DFT results

Crystal  Theory  Remark  Thermochemical threshold energy at 0 K [eV]
gas-phase ion-pair formation e⁻ + GeH2(NMe3) → GeH2⁻ + NMe3⁺ + e⁻  r²SCAN-D4//ωB97X-D3(BJ)  not checked against measurements  7.45
gas-phase DEA pathway of AsH$_2$(SiH$_3$) with AsH$_2$⁻ as the ionic fragment and SiH$_3$ as the neutral fragment  ωB97M-V//ωB97X-D3(BJ)  not checked against measurements  1.57
dissociative electron ionisation of an isolated ClO$_2$ molecule giving neutral ClO, O⁺ and 2 outgoing electrons  ωB97M-V//ωB97X-D3(BJ)  not checked against measurements  16.21
gas-phase dissociative ionization e⁻ + ZrCl(NMe2) → ZrCl⁺ + NMe2 + 2 e⁻  r²SCAN-D4//ωB97X-D3(BJ)  not checked against measurements; a ground state's spin is unsure  10.50
dissociative electron ionisation of an isolated SiF$_2$Cl$_2$ molecule giving neutral SiF$_2$Cl, Cl⁺ and 2 outgoing electrons  PBE0-D3(BJ)//ωB97X-D3(BJ)  not checked against measurements  17.78
the gas-phase dissociative ionization e⁻ + InMe2(OH2) → InMe2 + H2O⁺ + 2 e⁻  CCSD(T)//ωB97X-D3(BJ)  not checked against measurements  12.83
gas-phase dissociative ionization e⁻ + InH2(OSiMe3) → InH2 + OSiMe3⁺ (rearranged) + 2 e⁻  CCSD(T)//ωB97X-D3(BJ)  not checked against measurements  10.28
PtO⁻ formation by electron attachment to gas-phase PtOF with loss of a neutral fluorine atom  PBE0-D3(BJ)//ωB97X-D3(BJ)  not checked against measurements; a ground state's spin is unsure  1.82
neutral Cl loss channel in DEA to gaseous GaCl$_3$(PH$_3$) leaving GaCl$_2$(PH$_3$)⁻ as a loosely bound complex  r²SCAN-D4//ωB97X-D3(BJ)  not checked against measurements  1.73
gas-phase electron-impact dissociative ionization LuH + e⁻ → H⁺ + Lu + 2e⁻  r²SCAN-D4//ωB97X-D3(BJ)  not checked against measurements; includes a large, rough spin-orbit shift; an atom's spin-orbit lowering may be too small  16.52
gas-phase DEA pathway of Ir(CO)(PF$_3$) with Ir(CO)⁻ as the ionic fragment and PF$_3$ as the neutral fragment  CCSD(T)//ωB97X-D3(BJ)  not checked against measurements; includes a large, rough spin-orbit shift  0.39
the gas-phase ion-pair formation e⁻ + GaH2(OiPr) → GaH2⁻ + OiPr⁺ (rearranged) + e⁻  B2GP-PLYP-D3(BJ)//ωB97X-D3(BJ)  not checked against measurements  8.70